Task: estimate the HSE06 ΔSCF on r²SCAN geometries result for an O atom (neighbours Ga at 1.85 Å (which has 4 O), Ga at 1.90 Å (5 O), In at 2.09 Å (3 O); 3.79 Å from the defect) at an O vacancy holding one H (charge -1; as H on metal; the missing O was bonded to 2 In and 2 Zn; nearest metals In at 1.5 Å, In at 2.1 Å, Zn at 2.5 Å, Zn at 2.6 Å and Ga at 3.9 Å) in amorphous InGaZnO4 of low density (5.24 g/cm³) (remark: not checked against measurements; a learned potential made the glass; metals trap two of the electrons, and in HSE06 such forms are almost never as stable as charge +1; without the cell's charged background, about 0.2 eV higher per unit of positive charge).
Answer: core-level O 1s binding-energy shift (relative to its element's mean in the defect-free film) -0.36 eV